First-principles data

Compound & Space group & System & Method & Remark & Change in the work function from the clean surface's [eV] \\
\hline
metallic rhodium & No. 225 & solute Cu on the (111) surface, unreconstructed, with the B step (close-packed, with a triangular microfacet), on the vicinal (332) surface with terraces 12.3 Å wide, one Cu per 8.0 Å of step, with Cu as an adatom on the terrace, in an fcc hollow & PBEsol & converged only to about 0.04 eV & -0.27 \\
Ir & Fm-3m & solute Al on the (111) surface, unreconstructed, with the B step (close-packed, with a triangular microfacet), on the vicinal (332) surface with terraces 12.5 Å wide, one Al per 8.1 Å of step, with Al as an adatom on the terrace, in an hcp hollow & PBEsol & converged only to about 0.04 eV & -0.52 \\